O_P-doped InAlP$_{2}$ (P-4m2) at 3.12% site fraction, 6.8×10²⁰ O/cm³, ordered alloy supercell, periodic charge-neutral doping, pristine r2SCAN lattice constants, SOC not included by LAK on r2SCAN geometries (remark: not checked against measurements) -> O character of the CBM 0.7 %, CBM spin splitting (minority − majority) 0.011 eV
O_P-doped InAlP$_{2}$ (P-4m2) at 1.56% site fraction, 3.4×10²⁰ O/cm³, ordered alloy supercell, periodic charge-neutral doping, pristine r2SCAN lattice constants, SOC not included by TASK on r2SCAN geometries (remark: not checked against measurements) -> O character of the CBM 0.2 %, CBM spin splitting (minority − majority) 0.012 eV